DFT results

At the GGA-PBEsol level, Heusler SnPd2Y shows a magnetic moment of 0.00 μB/atom.

At the Meep, on r2SCAN+rVV10 with the gap of HSE06 level, CdHgAs4 (C2221) shows a wire-grid extinction ratio at 365 nm of 40.6 dB and a wire-grid transmittance at 365 nm of 62 %.

According to r2SCANh, Au4SiO8 (P-4m2) has a formation energy of -0.57 eV/atom.

At the HSE level, LiTiPtGa (P63mc) shows a density of 8.62 g/cm³ and an energy above competing phases of 252 meV/atom.

According to r²SCAN, stishovite (silicon(IV) oxide) has a bulk modulus of 310 GPa. As measured, it has a bulk modulus of 288 GPa (stishovite, isothermal, based on K' = 6).

According to r2SCAN, quasi-harmonic to first order, gallium antimonate (I41md) has a mean linear thermal expansion at 300 K by r2SCAN of 4.9 10⁻⁶/K, a mean linear thermal expansion from 300 to 1000 K by r2SCAN of 6.4 10⁻⁶/K, a mean Grüneisen parameter at 300 K by r2SCAN of 1.08 and a thermal pressure coefficient at 300 K by r2SCAN of 2.99 MPa/K.

At the r²SCAN level, 2H delafossite copper aluminum dioxide (temperature: 300) shows a lattice thermal conductivity along c at 300 K by the Boltzmann equation in r2SCAN of 81.16 W/(m K). In the lab, CuAlO2 (delafossite, R-3m) shows a thermal conductivity of 3.5 W/(m K) (298 K).

According to r²SCAN, Zr7N (R-3) has a shear modulus of 33 GPa and a Young's modulus of 91 GPa.

At the r2SCAN+rVV10 level, the (211) facet of In3KCl6 (Pmc21) (remark: perhaps lowered by a distortion) shows a surface energy of 0.10 J/m2.

According to r²SCAN, AuSiP (P63mc) has a formation energy of -0.24 eV/atom.

According to GGA-PBEsol, MgTb2Ge2H (P4/mbm) has a shear modulus of 64 GPa and a Young's modulus of 153 GPa.

According to HSE, dialuminium titanium pentaoxide (Cc) (temperature: 300) has a lattice thermal conductivity along c at 300 K by the Boltzmann equation in HSE06 of 11.54 W/(m K). As measured, Al2TiO5 (orthorhombic, Cmcm) has a thermal conductivity of 2 W/(m K) (ceramic, 293 K).

According to r2SCAN+U, CoBe4CuO6 (R3m) has a volume of 7.8 Å³/atom.

At the HSE06+D3 level, GaSCl (Pmn21) shows a magnetic moment of 0.00 μB/atom.

According to Boltzmann equation in PET-MAD, on a structure that the potential relaxed and DFT didn't, AlTlSb2 (I-42d) (temperature: 300) has a share of the lattice thermal conductivity that is tunnelling between modes at 300 K by the Boltzmann equation in a learned potential of 2.00 %, a share of the heat-carrying phonons' scattering that is by four-phonon collisions at 300 K by the Boltzmann equation in a learned potential of 19.0 %, a free path beyond which half of the heat is carried at 300 K by the Boltzmann equation in a learned potential of 190.8 nm, a lattice thermal conductivity along a at 300 K by the Boltzmann equation in a learned potential of 4.54 W/(m K), a lattice thermal conductivity along b at 300 K by the Boltzmann equation in a learned potential of 4.54 W/(m K) and a lattice thermal conductivity along c at 300 K by the Boltzmann equation in a learned potential of 3.88 W/(m K).

At the LDA level, the (11-26) facet of Zn4Au3Rb3 (P-3m1) shows a surface energy of 0.55 J/m2.